Formula  System  Method  Remark  Result
clean Si(111)-2×2 with adatoms  band of the bend of SiH bonded to four Si (2 modes per cell) at the reacting site after the step SnH4(g) → SnH3* + H* (at an adatom and the nearest rest atom (bare Si and bare Si)), supercell cross-section 1.5 nm²  PBEsol  not checked against measurements; the product may have lower forms; rough, from few k-points  infrared intensity (per cell, summed over both in-plane directions) 630 km/mol
bimolecular surface reaction of AlH3Cl and WO2Cl adsorbates to WHO2Cl and AlH2Cl adsorbates on the (110) face of tungsten  -  optB88-vdW//rev-vdW-DF2  the same calculation in rev-vdW-DF2 missed its lab check  activation barrier from the separately adsorbed reactants 0.48 eV
a-InGaZnO4 (6.9 OH/nm²)  surface O atom (bonded to H and Ga, and to Hf of the adsorbate; 0.9 Å below the adsorbate-free surface's top heavy atom) beside intact adsorbed Hf(NMe2)4, θ = 0.86 nm⁻²  HSE06 ΔSCF on r2SCAN+rVV10 geometries  its lab check passed, but had no case like this; one small patch, and a learned potential made the glass; the surface is metastable, as it has a lower form  core-level O 1s binding energy (from the vacuum level of the adsorbate-free surface, calibrated to one measured line) 536.34 eV; core-level O 1s binding-energy shift (relative to the substrate's own line) 1.80 eV
dried amorphous SiO2 surface with strained, exposed Si and a free OH density of 1.4 nm⁻²  O atom (in C5HF6O2; bonded to C, and to Si of the surface) of reacted hexafluoroacetylacetone (enol) (split into C5HF6O2 (on Si) and H (on O)), θ = 0.69 nm⁻²  HSE06 ΔSCF on r2SCAN+rVV10 geometries  not checked against measurements; one small patch, and a learned potential made the glass; the surface is metastable, as it has a lower form; other products may be lower  core-level O 1s binding-energy shift (relative to O bonded to C in gaseous Hhfac) 0.48 eV
fluorinated (-111) surface of monoclinic HfO2 with 18.3 fluorine atoms per square nanometer  one impact of a neutral 35 eV Ar atom, incidence: normal, impact parameters: 1.14 Å (F, 1.0 Å above origin) and 1.30 Å (Hf, 0.5 Å below origin), slab temperature: 0 K, depth origin: topmost host atom, positive downward  r2SCAN molecular dynamics  one trajectory, not a mean  gain in potential energy (at 29 fs) 14.44 eV; gain in potential energy (at 39.8 fs) 14.92 eV; gain in potential energy (at 78.3 fs) 19.77 eV; gain in potential energy (at 107.6 fs) 17.19 eV; gain in potential energy (at 121.3 fs) 15.65 eV; gain in potential energy (at 148.2 fs) 15.45 eV
solid C4H9F3Ge (SMILES [CH3][Ge]([CH3])([CH3])[C](F)(F)F)  molecular crystal, SG P21/m, 2 f.u./primitive cell, hypothetical packing modeled on the Si analog  rev-vdW-DF2  -  density 1.682 g/cm³; lattice constant along the unique axis 9.384 Å; lowest optical phonon wavenumber at Γ 32 cm-1
a free-standing (-111) film of 3 cation layers cut from monoclinic (P21/c) Hf0.5Zr0.5O2  Hf and Zr in alternate planes, with 4 H2O taken up on each face per 44 Å² cell  r2SCAN+rVV10  not checked against measurements  change from the bulk in the spacing between cation layers 1 and 2 (counted from the surface, mean of both faces) -0.2 %
gaseous Co(CO)2(NO)(CNMe)  name: dicarbonyl(methyl isocyanide)(nitrosyl)cobalt  binary-encounter-Bethe (BEB) theory on Hartree-Fock orbitals with an ωB97M-V threshold  not checked against measurements; its ionization threshold is unsure; Hartree-Fock's electronic state may differ from DFT's; spin-contaminated  total electron-impact ionization cross section at 50 eV 13.1 Å²; total electron-impact ionization cross section at 70 eV 15.0 Å²; total electron-impact ionization cross section at 100 eV 15.7 Å²; total electron-impact ionization cross section at 200 eV 13.9 Å²; total electron-impact ionization cross section at 500 eV 8.94 Å²; total electron-impact ionization cross section at 1000 eV 5.64 Å²
bimolecular surface reaction of RuCl2(CO)3 and AlH3 adsorbates to RuCl(CO)3 and AlH3Cl adsorbates on the (0001) face of ruthenium  -  optB88-vdW//rev-vdW-DF2  the same calculation in rev-vdW-DF2 missed its lab check; the saddle has no imaginary mode on a rigid slab; the saddle is mainly another motion than the bond's breaking  activation barrier from the separately adsorbed reactants 0.42 eV
surface reaction MoOF3_ads → MoOF2_ads + F_ads on single-crystal Mo(110)  -  harmonic transition-state theory on r2SCAN+rVV10//rev-vdW-DF2  the same calculation in rev-vdW-DF2 missed its lab check on barriers  log10 of the forward rate constant in s⁻¹ (200 °C) 8.7; log10 of the forward rate constant in s⁻¹ (300 °C) 9.4; log10 of the forward rate constant in s⁻¹ (400 °C) 9.9; log10 of the backward rate constant in s⁻¹ (300 °C, per site at unit coverages) 6.7
surface reaction NH2N_ads → NHN_ads + H_ads on single-crystal Ir(111)  -  harmonic transition-state theory on optB88-vdW//rev-vdW-DF2  the same calculation in rev-vdW-DF2 missed its lab check on barriers  log10 of the forward rate constant in s⁻¹ (200 °C) 4.4; log10 of the forward rate constant in s⁻¹ (300 °C) 6.0; log10 of the forward rate constant in s⁻¹ (400 °C) 7.1; log10 of the backward rate constant in s⁻¹ (300 °C, per site at unit coverages) 4.7
free-standing (110) slab of tetragonal (P42/nmc) ZrO2 with 6 cation layers  ε∥ = +3% (biaxial), both faces clean, symmetry constraints on, (hkl) in the 3.6 × 3.6 × 5.2 Å setting  HSE06 on r2SCAN+rVV10 geometries  not checked against measurements; keeps its phase only while its symmetry is held  surface energy (mean of both faces, relative to the equally strained crystal) 1.98 J/m2; energy relative to the bulk monoclinic (P21/c) phase without strain 752.1 meV per cation; magnitude of the difference between its faces' vacuum levels 0.00 eV
hydroxylated α-Al2O3(1-102), with 4.1 terminal OH and 4.1 bridging OH per nm²  band of the Al-O stretch of OH bonded to Al (mixed with the motion of the slab's own bonds; 5 modes per cell), 1.2 nm² cell  r2SCAN+rVV10  not checked against measurements  infrared intensity (per cell, field normal to the surface) 180 km/mol
dimer-reconstructed clean (100) surface of germanium, p(2×2) with buckled dimers  etch step (*Ge)2(*GeBr)GeBr → (*Ge)2GeBr2 + *Ge (Br moving from its neighbour; once the site has reacted with 1 Br2), 1.28 nm^2 surface supercell  r2SCAN+rVV10  other bonds change too; the saddle covers only part of the step; the saddle may be that of another motion  zero-point correction to the activation barrier -0.02 eV
the gas-phase reaction Zr(OMe)3(OiPr) → ZrH(OMe)3 + Me2CO  -  CCSD(T)//PBE0-D3(BJ)  not checked against measurements  reaction enthalpy at 298 K 220.5 kJ/mol
I in place of one Ni atom in the top plane of the ferromagnetic Ni(111) surface  I moves off-site on relaxation  rev-vdW-DF2  this method missed its lab check on pure metals  substitution energy (I taken from gaseous HI minus ½ H2, Ni returned to ferromagnetic solid Ni) -1.37 eV; segregation energy (from the like site 4.0 Å deep, negative if this site is favored) -3.54 eV
charge-compensated Gd-doped tetragonal HfO2 (P42/nmc) with Gd on 12.5% of cation sites and vacancies on 3.12% of O sites  film constrained in plane to the (001) net of the polar phase, biaxially strained by -2%, own lowest-energy orientation, alloy modeled by one Hf28Gd4O62 SQS  LDA  not checked against measurements; the tetragonal cell is distorted, and is tetragonal only on average  mean optical permittivity 5.10